Computed values

crystal & functional & remark & result \\
\hline
Sn(100) (I4$_{1}$/amd)/GeO$_{2}$(110) (P4$_{2}$/mnm) interface & r2SCAN+rVV10 & this method failed a lab check: work of separation & work of separation W$_{sep}$ 1.03 J m⁻² \\
Be(0001) (P6$_{3}$/mmc)/LaZn(111) (Pm-3m) interface & r2SCAN+rVV10 & - & work of separation W$_{sep}$ 2.51 J m⁻²; shortest interfacial contact distance 2.34 Å; contact potential difference V$_{CPD}$ 2.21 eV \\
MgGeAs$_{2}$(110) (I-42d)/Nd$_{2}$O$_{2}$Te(101) (I4/mmm) interface & r2SCAN+rVV10 & - & work of separation W$_{sep}$ 0.611 J m⁻²; shortest interfacial contact distance 2.88 Å; interface dipole potential 1.69 eV \\
CaS(100) (Fm-3m)/TiCoSb(110) (F-43m) interface, lattice match 3 & r2SCAN+rVV10 & - & work of separation W$_{sep}$ 0.791 J m⁻²; shortest interfacial contact distance 2.37 Å; interface dipole potential -1.32 eV \\
Pd$_{2}$Si(10-10) (P-62m)/4H SiC(10-10) interface & r2SCAN+rVV10 & this method failed a lab check: work of separation & work of separation W$_{sep}$ 3.15 J m⁻² \\
P4/mcc NbTe4(100) on P6/mmm YCu5(10-10) & r2SCAN+rVV10 & - & work of separation W$_{sep}$ 1.80 J m⁻²; shortest interfacial contact distance 2.43 Å; contact potential difference V$_{CPD}$ 1.23 eV \\
Ge$_{3}$N$_{4}$(10-10) (P31c)/CuGaSe$_{2}$(101) (I-42d) interface & r2SCAN+rVV10 & - & work of separation W$_{sep}$ 1.02 J m⁻²; shortest interfacial contact distance 1.88 Å; interface dipole potential -0.0240 eV \\
Fe$_{2}$B(001) (I4/mcm)/TaN(100) (Fm-3m) interface & r2SCAN+rVV10 & - & work of separation W$_{sep}$ 3.63 J m⁻²; shortest interfacial contact distance 1.61 Å; contact potential difference V$_{CPD}$ 2.16 eV \\